DFT results

DFT (r2SCAN) predicts that Sc₄CuAl [Cm, No. 8] has an elastic stiffness constant C44 of 40.1 GPa, an elastic stiffness constant C55 of 50.0 GPa, an elastic stiffness constant C66 of 43.2 GPa, an elastic stiffness constant C15 of -2.2 GPa, an elastic stiffness constant C25 of -0.1 GPa and an elastic stiffness constant C35 of 7.6 GPa. DFT (r2SCAN) gives BaCa2Ag2 [P21/m] an elastic stiffness constant C44 of 10.5 GPa, an elastic stiffness constant C55 of 6.5 GPa, an elastic stiffness constant C66 of 15.7 GPa, an elastic stiffness constant C15 of 3.5 GPa, an elastic stiffness constant C25 of -0.8 GPa and an elastic stiffness constant C35 of -2.3 GPa. DFT (r2SCAN) predicts that Sc₃RuAl₃Si₂ [P6̄2m, No. 189] has an elastic stiffness constant C11 of 213 GPa, an elastic stiffness constant C12 of 50.0 GPa, an elastic stiffness constant C13 of 78.2 GPa, an elastic stiffness constant C33 of 214 GPa and an elastic stiffness constant C44 of 103 GPa. DFT (r2SCAN) predicts that CaTi₂IrO₈ [Cmmm, No. 65] has an elastic stiffness constant C11 of 434 GPa, an elastic stiffness constant C12 of 45.0 GPa, an elastic stiffness constant C13 of 194 GPa, an elastic stiffness constant C22 of 361 GPa, an elastic stiffness constant C23 of 62.9 GPa and an elastic stiffness constant C33 of 356 GPa. r²SCAN+rVV10 predicts that AgCuIn2Se4 [I-4] has an elastic stiffness constant C11 of 72.2 GPa, an elastic stiffness constant C12 of 52.3 GPa, an elastic stiffness constant C13 of 52.9 GPa, an elastic stiffness constant C33 of 74.1 GPa, an elastic stiffness constant C44 of 23.6 GPa and an elastic stiffness constant C66 of 25.6 GPa. DFT (r2SCAN) predicts that β-Y₂NCl₃ has an elastic stiffness constant C11 of 26.9 GPa, an elastic stiffness constant C12 of 14.9 GPa, an elastic stiffness constant C13 of 11.1 GPa, an elastic stiffness constant C22 of 99.3 GPa, an elastic stiffness constant C23 of 21.4 GPa and an elastic stiffness constant C33 of 98.2 GPa. DFT (r2SCAN) predicts that BaAgPdF6 [P1] has an elastic stiffness constant C45 of 1.4 GPa, an elastic stiffness constant C46 of 1.7 GPa and an elastic stiffness constant C56 of 0.3 GPa. DFT (r2SCAN) gives Ti₂CoPd [P4/mmm, No. 123] an elastic stiffness constant C11 of 201 GPa, an elastic stiffness constant C12 of 130 GPa, an elastic stiffness constant C13 of 139 GPa, an elastic stiffness constant C33 of 216 GPa, an elastic stiffness constant C44 of 68.2 GPa and an elastic stiffness constant C66 of 63.1 GPa. DFT (r2SCAN) gives TaNbPd [P4/nmm] an elastic stiffness constant C11 of 275 GPa, an elastic stiffness constant C12 of 179 GPa, an elastic stiffness constant C13 of 154 GPa, an elastic stiffness constant C33 of 285 GPa, an elastic stiffness constant C44 of 62.0 GPa and an elastic stiffness constant C66 of 85.5 GPa. DFT (r2SCAN) predicts that AgMg₃(CO₃)₄ [C2, No. 5] has an elastic stiffness constant C46 of -16.8 GPa. DFT (r2SCAN) gives Sr₆CaHf(BO₃)₆ [R3̄, No. 148] an elastic stiffness constant C11 of 114 GPa, an elastic stiffness constant C12 of 34.7 GPa, an elastic stiffness constant C13 of 44.8 GPa, an elastic stiffness constant C33 of 158 GPa, an elastic stiffness constant C44 of 46.5 GPa and an elastic stiffness constant C14 of -2.6 GPa. DFT (r2SCAN) gives HfPd₉Bi₂ [P4/mmm, No. 123] an elastic stiffness constant C11 of 202 GPa, an elastic stiffness constant C12 of 129 GPa, an elastic stiffness constant C13 of 128 GPa, an elastic stiffness constant C33 of 183 GPa, an elastic stiffness constant C44 of 42.7 GPa and an elastic stiffness constant C66 of 61.6 GPa.